LAK on r2SCAN geometries gives an O atom (bonded to 1 In and 2 Ga; 3.24 Å from the defect) at an O vacancy (charge 0; the missing O was bonded to 1 In, 1 Ga and 2 Zn; nearest metals Zn at 1.4 Å, Zn at 1.7 Å, In at 2.3 Å, Ga at 2.7 Å and Ga at 3.1 Å) in amorphous phase of InGaZnO₄ (3 K/ps quench) (remark: such values missed their lab check; a learned potential made the glass; includes a lasting rearrangement of the glass) a quadrupole coupling C_Q of ¹⁷O of 3.32 MHz.